{"compound": "rhombohedral BaCo₂AsPO₈", "space_group": "R3, rhombohedral", "system": "-3% (0001) biaxial strain, out-of-plane dimension fixed", "method": "PET-OMat-S (machine-learned potential)", "energy difference ΔE with respect to the unstrained lattice [meV/atom]": 18.07, "half-trace of the in-plane stress tensor (compression negative) [GPa]": -7.739}
{"compound": "triclinic CuZn₂As₂O₈", "space_group": "P1̄, triclinic", "system": "+0.75% isotropic strain within the (010) plane", "method": "MACE-MPA-0 (machine-learned potential)", "energy difference ΔE with respect to the unstrained lattice [meV/atom]": 0.469, "half-trace of the in-plane stress tensor (compression negative) [GPa]": 0.781}
{"compound": "MoP", "space_group": "P-6m2", "system": "+1.6% uniaxial strain along [0001], other dimensions held", "method": "PET-OMAD-S (machine-learned potential)", "energy difference ΔE with respect to the unstrained lattice [meV/atom]": 4.689, "σ (uniaxial, tension positive) [GPa]": 6.558}
{"compound": "monoclinic YTaO₄", "space_group": "C2/m, monoclinic", "system": "under uniaxial strain of -2% in the [100] direction", "method": "GGA-PBE", "energy difference ΔE with respect to the unstrained lattice [meV/atom]": 3.366, "σ (uniaxial, tension positive) [GPa]": -3.331}
{"compound": "orthorhombic SnSiO₄", "space_group": "Cmmm, orthorhombic", "system": "under uniaxial strain of -0.5% in the [100] direction", "method": "MACE-MPA-0 (machine-learned potential)", "energy difference ΔE with respect to the unstrained lattice [meV/atom]": 0.310, "σ (uniaxial, tension positive) [GPa]": -1.943}
{"compound": "monoclinic Sr₂ZrRuO₆", "space_group": "C2/m, monoclinic", "system": "under uniaxial strain of +0.75% in the [100] direction", "method": "MACE-MPA-0 (machine-learned potential)", "energy difference ΔE with respect to the unstrained lattice [meV/atom]": 0.379, "σ (uniaxial, tension positive) [GPa]": 1.208}
{"compound": "HfSn2GeO8", "space_group": "Pmmm", "system": "-1.6% biaxial strain in the (100) plane", "method": "MACE-MPA-0 (machine-learned potential)", "energy difference ΔE with respect to the unstrained lattice [meV/atom]": 5.963, "half-trace of the in-plane stress tensor (compression negative) [GPa]": -5.113}
{"compound": "TiNbGeSi3", "space_group": "C2", "system": "-0.5% uniaxial strain along [100]", "method": "r²SCAN", "remark": "doubtful: it includes the strain energy of another functional's geometry", "energy difference ΔE with respect to the unstrained lattice [meV/atom]": 1.339}
{"compound": "orthorhombic Mo₃WS₈", "space_group": "Imm2, orthorhombic", "system": "+2% (010) biaxial strain, out-of-plane dimension fixed", "method": "rev-vdW-DF2", "energy difference ΔE with respect to the unstrained lattice [meV/atom]": 11.62, "half-trace of the in-plane stress tensor (compression negative) [GPa]": 5.211}
{"compound": "β-Ga2O3", "space_group": "C2/m", "system": "+0.75% biaxial strain in the (010) plane", "method": "GFN1-xTB (tight binding)", "energy difference ΔE with respect to the unstrained lattice [meV/atom]": 0.953, "half-trace of the in-plane stress tensor (compression negative) [GPa]": 1.790}
{"compound": "WGeSi", "space_group": "Cm", "system": "+3% uniaxial strain along [010], other dimensions held", "method": "MACE-MPA-0 (machine-learned potential)", "energy difference ΔE with respect to the unstrained lattice [meV/atom]": 18.71, "σ (uniaxial, tension positive) [GPa]": 13.28}
{"compound": "Sr2Ca2As2O", "space_group": "Cmm2", "system": "+1% biaxial strain in the (100) plane", "method": "PET-OMAD-S (machine-learned potential)", "energy difference ΔE with respect to the unstrained lattice [meV/atom]": 1.659, "half-trace of the in-plane stress tensor (compression negative) [GPa]": 1.071}
{"compound": "monoclinic Hf₅N₅O₂", "space_group": "C2/m, monoclinic", "system": "under uniaxial strain of -1% in the [010] direction", "method": "MACE-MPA-0 (machine-learned potential)", "energy difference ΔE with respect to the unstrained lattice [meV/atom]": 1.501, "σ (uniaxial, tension positive) [GPa]": -4.166}
{"compound": "WMoS4", "space_group": "P-3m1", "system": "+1.5% biaxial strain in the (0001) plane", "method": "MACE-MPA-0+D3(BJ) (machine-learned potential)", "energy difference ΔE with respect to the unstrained lattice [meV/atom]": 8.163, "half-trace of the in-plane stress tensor (compression negative) [GPa]": 4.717}
{"compound": "orthorhombic WMoGeSi₃", "space_group": "Amm2, orthorhombic", "system": "under uniaxial strain of +3% in the [100] direction", "method": "MACE-MPA-0 (machine-learned potential)", "energy difference ΔE with respect to the unstrained lattice [meV/atom]": 18.30, "σ (uniaxial, tension positive) [GPa]": 13.66}
{"compound": "trigonal SiGe", "space_group": "P3m1, trigonal", "system": "+3% (112̄0) biaxial strain, out-of-plane dimension fixed", "method": "GFN1-xTB (tight binding)", "energy difference ΔE with respect to the unstrained lattice [meV/atom]": 21.06, "half-trace of the in-plane stress tensor (compression negative) [GPa]": 4.410}
{"compound": "RbC8", "space_group": "Fddd", "system": "-1.2% uniaxial strain along [010]", "method": "PET-OMAD-S (machine-learned potential)", "energy difference ΔE with respect to the unstrained lattice [meV/atom]": 3.461, "σ (uniaxial, tension positive) [GPa]": -7.003}
{"compound": "α-GeTe", "system": "+0.8% isotropic strain within the (112̄0) plane", "method": "GGA-PBEsol", "energy difference ΔE with respect to the unstrained lattice [meV/atom]": 0.910, "half-trace of the in-plane stress tensor (compression negative) [GPa]": 0.748}
{"compound": "Ag3CuCo2Sn2", "space_group": "Amm2", "system": "-1.5% uniaxial strain along [100]", "method": "CHGNet 0.3.0 (machine-learned potential)", "energy difference ΔE with respect to the unstrained lattice [meV/atom]": 0.988, "σ (uniaxial, tension positive) [GPa]": -1.291}
{"compound": "PbZnSnSe4", "space_group": "I-4", "system": "+2% uniaxial strain along [001]", "method": "r²SCAN", "energy difference ΔE with respect to the unstrained lattice [meV/atom]": 1.006, "σ (uniaxial, tension positive) [GPa]": 0.523}
{"compound": "monoclinic Pb₂Sn₄Se₃Te₃", "space_group": "P2/m, monoclinic", "system": "-3.6% isotropic strain within the (001) plane", "method": "GGA-PBEsol", "energy difference ΔE with respect to the unstrained lattice [meV/atom]": 16.23, "half-trace of the in-plane stress tensor (compression negative) [GPa]": -2.399}
{"compound": "tetragonal Mn₃Co₃Pt₂", "space_group": "P4mm, tetragonal", "system": "+2% (001) biaxial strain, out-of-plane dimension fixed", "method": "GGA-PBE", "remark": "not the ground state; doubtful", "energy difference ΔE with respect to the unstrained lattice [meV/atom]": 7.896}
{"compound": "rhombohedral Li₂NbBiO₆", "space_group": "R3, rhombohedral", "system": "+4.5% (0001) biaxial strain, out-of-plane dimension fixed", "method": "MACE-MPA-0 (machine-learned potential)", "energy difference ΔE with respect to the unstrained lattice [meV/atom]": 33.39, "half-trace of the in-plane stress tensor (compression negative) [GPa]": 8.695}
{"compound": "Bi2Sb2STe5", "space_group": "Pm", "system": "+4.5% uniaxial strain along [100]", "method": "PET-MAD-S 1.6+D3(BJ) (machine-learned potential)", "energy difference ΔE with respect to the unstrained lattice [meV/atom]": 8.013, "σ (uniaxial, tension positive) [GPa]": 1.744}
{"compound": "B2 LuAu", "space_group": "Pm3̄m, cubic", "system": "+3% isotropic strain within the (001) plane", "method": "LAK", "remark": "doubtful", "energy difference ΔE with respect to the unstrained lattice [meV/atom]": 10.50}
{"compound": "willemite-II Si₃N₄", "system": "-1% isotropic strain within the (111) plane", "method": "GGA-PBE", "energy difference ΔE with respect to the unstrained lattice [meV/atom]": 3.829, "half-trace of the in-plane stress tensor (compression negative) [GPa]": -6.146}
{"compound": "monoclinic La₂GaAlO₆", "space_group": "C2/m, monoclinic", "system": "-0.5% isotropic strain within the (001) plane", "method": "DFT-LDA", "energy difference ΔE with respect to the unstrained lattice [meV/atom]": 0.821, "half-trace of the in-plane stress tensor (compression negative) [GPa]": -2.112}
{"compound": "cubic HfSiO₄", "space_group": "F4̄3m, cubic", "system": "under uniaxial strain of -1.2% in the [111] direction", "method": "PET-OMat-S (machine-learned potential)", "energy difference ΔE with respect to the unstrained lattice [meV/atom]": 0.781, "σ (uniaxial, tension positive) [GPa]": -0.909}
{"compound": "orthorhombic ZnSiN₂", "system": "under uniaxial strain of -1% in the [010] direction", "method": "GGA-PBEsol", "energy difference ΔE with respect to the unstrained lattice [meV/atom]": 0.983, "σ (uniaxial, tension positive) [GPa]": -2.954}
{"compound": "MoS₂", "system": "isolated sheet, uniaxial strain of +2% parallel to the shortest primitive vector, no Poisson relaxation", "method": "REBO (force field)", "energy difference ΔE with respect to the unstrained lattice [meV/atom]": 5.460, "2D uniaxial stress σ (positive in tension) [N/m]": 2.986}
{"compound": "orthorhombic TaNbMo₂P₄", "space_group": "Amm2, orthorhombic", "system": "+3% isotropic strain within the (001) plane", "method": "MACE-MPA-0 (machine-learned potential)", "energy difference ΔE with respect to the unstrained lattice [meV/atom]": 32.20, "half-trace of the in-plane stress tensor (compression negative) [GPa]": 10.90}
{"compound": "orthorhombic HfTiC₂", "space_group": "Pmmn, orthorhombic", "system": "+2.25% isotropic strain within the (010) plane", "method": "GGA-PBE", "remark": "doubtful", "energy difference ΔE with respect to the unstrained lattice [meV/atom]": 17.81}